DFT results

Sr2CdBiAs (Cmc21, orthorhombic) by r2SCAN+rVV10 → shortest Cd–As distance 2.79 Å, shortest Cd–Bi distance 2.90 Å, shortest Sr–As distance 3.17 Å
La2Zn3Sn3 (Pmmm, orthorhombic) by DFT-r2SCAN → shortest Zn–Zn distance 2.98 Å, shortest Zn–Sn distance 2.99 Å, shortest Sn–Sn distance 3.24 Å, shortest La–Sn distance 3.27 Å
Ni3InSn5 (C2/m, monoclinic) by DFT-r2SCAN → shortest Ni–Sn distance 2.47 Å, shortest Ni–In distance 2.50 Å
Hf5Fe4Co (P4/mmm, tetragonal) by DFT-r2SCAN → shortest Hf–Fe distance 2.70 Å, shortest Hf–Co distance 2.74 Å
Ti3Cr3Si5 (C2/m, monoclinic) by DFT-r2SCAN → shortest Cr–Si distance 2.36 Å, shortest Si–Si distance 2.36 Å, shortest Cr–Cr distance 2.39 Å, shortest Ti–Si distance 2.42 Å
CrTi2Te6 (C2/m, monoclinic) by r2SCAN+rVV10 → shortest Ti–Te distance 2.72 Å, shortest Cr–Te distance 2.73 Å
KIr(PO4)2 (C2/m) by DFT-r2SCAN → shortest P–O distance 1.48 Å, shortest Ir–O distance 1.94 Å, shortest K–O distance 2.78 Å
C6H17NO2P2 (P-1, triclinic) by r2SCAN+rVV10 → shortest H–N distance 1.02 Å, shortest C–H distance 1.09 Å, shortest P–O distance 1.50 Å
ScTiRuO6 (P-31c, trigonal) by DFT-r2SCAN → shortest Ru–O distance 1.95 Å, shortest Ti–O distance 1.95 Å, shortest Sc–O distance 2.13 Å
C10H13Br2N (Fdd2, orthorhombic) by r2SCAN+rVV10 → shortest C–H distance 1.08 Å, shortest C–N distance 1.38 Å, shortest C–Br distance 1.97 Å
HfNi4B4 (P42/nmc, tetragonal) by DFT-r2SCAN → shortest B–B distance 1.72 Å, shortest Ni–B distance 2.05 Å, shortest Hf–Ni distance 2.80 Å
L12 PdAu3 (Pm-3m, cubic) by DFT-r2SCAN → shortest Pd–Au distance 2.88 Å
Cs5SiP3 (Pnma, orthorhombic) by r2SCAN+rVV10 → shortest Si–P distance 2.19 Å, shortest Cs–P distance 3.48 Å, shortest Cs–Cs distance 3.65 Å
CaAg12 (I4/mmm) by DFT-r2SCAN → shortest Ag–Ag distance 2.74 Å, shortest Ca–Ag distance 3.34 Å
Ti(HPO3)2 (P-3, trigonal) by r2SCAN+U+rVV10 → shortest H–P distance 1.39 Å, shortest P–O distance 1.53 Å, shortest Ti–O distance 1.94 Å
C11H14Cl2F4N2OOs (P-1, triclinic) by r2SCAN+rVV10 → shortest H–O distance 0.97 Å, shortest H–C distance 1.08 Å, shortest N–C distance 1.35 Å, shortest H–F distance 1.80 Å, shortest Os–F distance 1.91 Å, shortest Os–Cl distance 2.34 Å
HfVAs (Pnma, orthorhombic) by DFT-r2SCAN → shortest V–As distance 2.51 Å, shortest Hf–As distance 2.71 Å
PbYIO6 (P-31c, trigonal) by DFT-r2SCAN → shortest I–O distance 1.89 Å, shortest Y–O distance 2.27 Å, shortest Pb–O distance 2.57 Å
Y2Ru (P-62m, hexagonal) by DFT-r2SCAN → shortest Y–Ru distance 2.89 Å
Ni3ZnGa3 (Ia-3d, cubic) by DFT-r2SCAN → shortest Ni–Ga distance 2.42 Å, shortest Ni–Zn distance 2.45 Å
La4GeAsSe2 (P2/m) by r2SCAN+rVV10 → shortest La–Ge distance 3.03 Å, shortest La–As distance 3.05 Å, shortest La–Se distance 3.11 Å
SrPt2CuGa4 (R-3m, rhombohedral) by DFT-r2SCAN → shortest Cu–Ga distance 2.58 Å, shortest Pt–Ga distance 2.59 Å, shortest Sr–Ga distance 3.20 Å
Na2Ni7O14 (P-1, triclinic) by r2SCAN+U → shortest Ni–O distance 1.84 Å, shortest Na–O distance 2.39 Å
Pt5GaP (P4/mmm, tetragonal) by DFT-r2SCAN → shortest Pt–P distance 2.43 Å, shortest Pt–Ga distance 2.77 Å